{"compound": "Na₂KCsSe₂", "space_group": "P4mm", "method": "DFT (r2SCAN)", "harmonic mean of the directional hole effective masses [m₀]": 1.245}
{"compound": "HP-bismuth(III) oxide", "method": "DFT (r2SCAN)", "lowest q = 0 optical phonon frequency ν_opt (minus sign if imaginary) [cm⁻¹]": 17.56, "average ε∞": 6.383, "isotropically averaged refractive index n(λ → ∞)": 2.526, "ne − no": 0.038, "measured": "Bi2O3 (monoclinic, P21/c): refractive index = 2.45 (at 589 nm, only one index listed)"}
{"compound": "YTlS₂", "space_group": "R3m", "method": "DD-RSH-CAM", "calculated minimum direct band gap [eV]": 3.477}
{"compound": "zincblende cadmium sulphide", "method": "PBEsol+D4", "ne − no": 0.000, "measured": "CdS (P63mc): size of the birefringence = 0.023 (cadmium yellow pigment)"}